Simulation summary

vdW-DF-cx predicts that WMoN2 [P63/mmc] (+3% biaxial strain in the (0001) plane) has a density of states N(E) averaged over approximately EF ± 0.2 eV of 0.394 states/eV per atom.
PBEsol predicts that TiVSi4 [F222] (-1% biaxial strain in the (100) plane) has a density of states N(E) averaged over approximately EF ± 0.2 eV of 0.308 states/eV per atom, a total energy per atom referenced to zero strain of 3.460 meV per atom and an average in-plane normal stress (+ tensile, − compressive) of -4.409 GPa.
PBE gives the tantalum tungsten molybdenum nitride Ta2W2MoN5 [C2] (P = 4 GPa) a density of states N(E) averaged over approximately EF ± 0.2 eV of 0.401 states/eV per atom.
r2SCAN predicts that the palladium lithium silver hydride Pd2LiAg3H4 [Amm2] has a density of states N(E) averaged over approximately EF ± 0.2 eV of 0.121 states/eV per atom.
PBEsol gives Ag3Ti5 intermetallic [Amm2] (remark: doubtful) a density of states N(E) averaged over approximately EF ± 0.2 eV of 1.035 states/eV per atom.
PBEsol predicts that the manganese cobalt boride MnCoB4 [Pmm2] ((001) biaxial strain, ε = -1.2%) has a density of states N(E) averaged over approximately EF ± 0.2 eV of 0.267 states/eV per atom, a total energy per atom referenced to zero strain of 4.681 meV per atom and an average in-plane normal stress (+ tensile, − compressive) of -8.257 GPa.
PBE predicts that ordered CdS0.5Se0.5 [P4/mmm] has a density of states N(E) averaged over approximately EF ± 0.2 eV of 0.102 states/eV per atom.
PBEsol gives ScNbMo2Fe2 intermetallic [Imm2] (+1% [010] uniaxial strain) a density of states N(E) averaged over approximately EF ± 0.2 eV of 1.034 states/eV per atom, a total energy per atom referenced to zero strain of 0.952 meV per atom and a tension-positive uniaxial stress of 2.437 GPa.
PBEsol predicts that an ultrathin sheet of chromium niobium selenide CrNbSe4 (under an in-plane biaxial strain of +1.2%) has a density of states N(E) averaged over approximately EF ± 0.2 eV of 0.444 states/eV per atom, a spin polarization ratio near the Fermi energy of 12.33 %, a maximum site-projected spin moment of 2.317 μ_B, a total energy per atom referenced to zero strain of 1.980 meV per atom and an avg. in-plane σ2D (tension > 0) of 0.903 N/m.
LDA predicts that a sheet of SnTe2 (remark: doubtful) has a density of states N(E) averaged over approximately EF ± 0.2 eV of 0.522 states/eV per atom.
PBEsol predicts that Zr2Hf2C3N [R-3m] ((0001) biaxial strain, ε = +1%) has a density of states N(E) averaged over approximately EF ± 0.2 eV of 0.154 states/eV per atom, a total energy per atom referenced to zero strain of 4.016 meV per atom and an average in-plane normal stress (+ tensile, − compressive) of 5.322 GPa.
PBEsol predicts that NbScSiGe [Pmc21] has a density of states N(E) averaged over approximately EF ± 0.2 eV of 0.256 states/eV per atom.